Ag1 Ba1 Sb1(0001) slab [P6_3/mmc], top layer half a layer of Ba, then AgSb by r2SCAN+rVV10 (remark: The ionisation energy lies outside the usual range, so it may be wrong) → work function Φ 1.25 eV
Mo9Se11 [P63/m], (0001) surface, ending in Se over 3 Mo, 3 Se and Mo3Se3 by r2SCAN meta-GGA → work function Φ 5.66 eV
HfRu3Ga2 [P-3m1], (10-10) surface, ending in RuGa over HfRu by r2SCAN meta-GGA → work function Φ 4.40 eV
ScFe4Al [F-43m], (111) surface, ending in half a plane of Fe over Sc by r2SCAN meta-GGA → work function Φ 3.11 eV
C14 SrMg2(10-11) slab, top layer 2 Mg, then Mg by r2SCAN meta-GGA → work function Φ 3.46 eV
NiAs-type RhTe(10-11) slab, top layer half a layer of Rh, then Te by r2SCAN meta-GGA → work function Φ 4.66 eV
In2 Ir2 Pd1 Sn1 Y3(010) slab [Amm2], top layer In, then Ir by r2SCAN meta-GGA → work function Φ 4.14 eV
TaSe5 [Cmcm], (041) surface, ending in Se over Se, Ta, 2 Se, Se and 2 Se by r2SCAN+rVV10 → work function Φ 4.35 eV
In1 Ni2 Tb2(001) slab [Cmmm], top layer Ni2In, then 2 Tb by r2SCAN meta-GGA → work function Φ 4.37 eV
Ag1 Cu3 F6(20-1) slab [C2/m], top layer 2 F, then F, pattern: 2 of 2 that end so by r2SCAN meta-GGA → work function Φ 4.97 eV
Ba2 Mg3 Si4(010) slab [C2/m], top layer Ba2 Mg3 Si4, then Ba2 Mg3 Si4 by r2SCAN meta-GGA → work function Φ 3.30 eV
Th2 Tl1(110) slab [I4/mcm], top layer half a layer of Th, then 2 Th by r2SCAN meta-GGA → work function Φ 3.15 eV
Hf1 Mn1 Si1(100) slab [Pnma], top layer Hf, then Hf by r2SCAN meta-GGA → work function Φ 3.86 eV
Ga9 Pt2 Y3(100) slab [Immm], top layer Ga9 Pt2 Y3, then Ga9 Pt2 Y3 by r2SCAN meta-GGA → work function Φ 4.10 eV
Mg2 Sc3(001) slab [P4/mmm], top layer Sc, then Sc and Sc by r2SCAN meta-GGA → work function Φ 2.93 eV
Fe3Al2Si4 [Cmcm], (001) surface, ending in Si over Si by r2SCAN meta-GGA → work function Φ 4.58 eV
Rh1 Ru1 Sn1 Zn1(111) slab [F-43m], top layer Zn, then Ru by r2SCAN meta-GGA → work function Φ 4.50 eV
Ba6Ag2N [P21/c], (010) surface, ending in Ba over Ba by r2SCAN meta-GGA → work function Φ 2.41 eV
Mg1 Pt2 Zr1(111) slab [Fm-3m], top layer Pt, then Zr by r2SCAN meta-GGA → work function Φ 4.58 eV
C15 NbCr2(110) slab, top layer Cr, then NbCr by r2SCAN meta-GGA → work function Φ 4.18 eV
TaW3 [Fm-3m], (100) surface, ending in half a plane of TaW over 2 W by r2SCAN meta-GGA → work function Φ 3.71 eV
LaPd [Cmcm], (010) surface, ending in La over Pd by r2SCAN meta-GGA → work function Φ 2.50 eV
B7 Cr1 Ho3(001) slab [Cmcm], top layer Ho, then B by r2SCAN meta-GGA → work function Φ 2.76 eV
6H-BaRuO3(10-11) slab [P6_3/mmc], top layer Ba2O6, then Ru by r2SCAN meta-GGA → work function Φ 3.75 eV